Computed values

crystal & symmetry & system & theory & remark & result & measured \\
\hline
Li$_{36}$Ni$_{9}$Ge$_{2}$O$_{31}$ & C2, No. 5 & - & r²SCAN+U & the magnetic order is undecided & magnetisation 0.10 T; lead of parallel spins over the best other order -1 meV per magnetic atom & - \\
LaAl2PBr6 & Ccce & - & r²SCAN+rVV10 & - & energy of formation -1.44 eV/atom & - \\
Sr5Mn2O9 & C2/m & - & r²SCAN+U & - & energy of formation -2.76 eV/atom & - \\
MgZrAs$_{2}$Se$_{6}$ & R3, No. 146 & - & r²SCAN+rVV10 & - & density 4.90 g/cm³; energy above competing phases 144 meV/atom; cohesive energy 3.71 eV/atom & - \\
CaCN$_{2}$ & R$\bar{3}$m, No. 166 & - & HSE & - & calculated least direct gap 5.64 eV & - \\
TiW2O7 & Pnna & - & r²SCAN+U+rVV10 & - & density 7.84 g/cm³; energy above competing phases 58 meV/atom & - \\
Ni$_{2}$CoS$_{6}$ & Pbca, No. 61 & double counting: fixed, bands: r2scan, kelvin: 600 & r²SCAN+DMFT at 600 K with a fixed double counting, paramagnetic & - & paramagnet's gap by DMFT 0.0 eV & - \\
W3Sn2 & P21/m & - & r²SCAN & - & calculated band gap 0.00 eV & - \\
Ti2Fe3IrSi2 & I-42d & - & r²SCAN & - & energy of formation -0.59 eV/atom & - \\
Mn$_{3}$Fe$_{13}$ & Amm2, No. 38 & - & r²SCAN & - & shear modulus 64 GPa; Young's modulus 165 GPa & - \\
BaO & R3c, No. 161 & - & r²SCAN & - & volume 21.9 Å³/atom & - \\
Ca2Fe3RuSi4 & P1 & double counting: fixed, bands: r2scan, kelvin: 600 & r²SCAN+DMFT at 600 K with a fixed double counting & - & magnetic ions' share of the states at the poorer edge of the gap by DMFT, taken as 0 if there is no gap or a wide band sets it 0.00 % & - \\
MnFe$_{2}$Co$_{2}$ & R$\bar{3}$m, No. 166 & - & r²SCAN & - & shear modulus 110 GPa; Young's modulus 274 GPa & - \\
Ni$_{2}$Sn$_{3}$O$_{8}$ & R$\bar{3}$m, No. 166 & start: HSE06 & DFT (HSE06) & - & band gap of the HSE06 run from which G0W0 starts 3.92 eV & - \\
W$_{3}$Ru$_{3}$Cd & Cm, No. 8 & - & r²SCAN & - & volume 15.5 Å³/atom & - \\
Ta$_{2}$As$_{3}$ & C2/m, No. 12 & - & r²SCAN & - & density 11.08 g/cm³; energy above competing phases 53 meV/atom; cohesive energy 5.43 eV/atom; states at Fermi level 0.22 per eV per atom & - \\
FeSiB & C2/m, No. 12 & - & r²SCAN & - & shear modulus 156 GPa; Young's modulus 376 GPa & - \\
Sc$_{2}$WO$_{5}$ & P4$_{2}$/m, No. 84 & - & r²SCAN & - & volume 11.7 Å³/atom & - \\
ThCu$_{5}$Sb$_{3}$ & P6$_{3}$/mmc, No. 194 & - & r²SCAN+rVV10 & - & volume 20.1 Å³/atom & - \\
Sn$_{2}$SbO$_{6}$ & P$\bar{1}$, No. 2 & - & r²SCAN+rVV10 & - & density 6.84 g/cm³; energy above competing phases 10 meV/atom; cohesive energy 4.80 eV/atom & - \\
Fe$_{3}$Ni & Pm$\bar{3}$n, No. 223 & double counting: fixed, bands: pbesol, kelvin: 600 & PBEsol+DMFT at 600 K with a fixed double counting, paramagnetic & - & paramagnet's gap by DMFT 0.0 eV; paramagnet's largest lasting local moment along one axis by DMFT 1.97 μB; largest instantaneous local moment along one axis by DMFT 2.46 μB & - \\
Sc$_{3}$Ni$_{8}$Zn$_{3}$Al$_{2}$ (111) surface & Pm$\bar{3}$m, No. 221 & spin polarisation off & r²SCAN & - & surface energy 1.85 J/m2 & - \\
FeCo2Sn3As4 & C2/c & no spin & r²SCAN+rVV10 & - & density 7.79 g/cm³; cohesive energy 3.85 eV/atom; states at Fermi level 0.348 per eV per atom & - \\
Y$_{4}$InN$_{5}$ & I4/m, No. 87 & - & r²SCAN & - & density 6.27 g/cm³; energy above competing phases 48 meV/atom; cohesive energy 5.82 eV/atom & - \\
Ba$_{2}$AgAu$_{6}$ & Amm2, No. 38 & - & r²SCAN & - & energy of formation -0.54 eV/atom & - \\
CaB$_{2}$O$_{4}$(I) & - & - & r²SCAN & - & calculated least direct gap 6.15 eV & - \\
YbBeCl$_{4}$ & Pnna, No. 52 & - & HSE & - & volume 22.5 Å³/atom & - \\
SrZn$_{2}$MoN$_{4}$ & P3$_{1}$21, No. 152 & - & r²SCAN & - & net moment 0.00 μB/atom & - \\
NaAgCuAuS$_{2}$ & C2/m, No. 12 & - & r²SCAN & - & volume 19.6 Å³/atom & - \\
CdF$_{2}$ & P4$_{2}$/mnm, No. 136 & - & r²SCAN & - & density 5.46 g/cm³; cohesive energy 3.39 eV/atom & CdF2 (Fm-3m): density = 6.34 g/cm³ (single crystal), cohesive energy = 229.8 kcal/mol \\
ZnGeSiO$_{5}$ & P$\bar{1}$, No. 2 & - & r²SCAN & - & volume 10.3 Å³/atom & - \\
FeGa$_{3}$ & P6$_{3}$/mmc, No. 194 & - & r²SCAN & - & density 7.51 g/cm³; energy above competing phases 147 meV/atom; cohesive energy 3.25 eV/atom; states at Fermi level 0.30 per eV per atom & - \\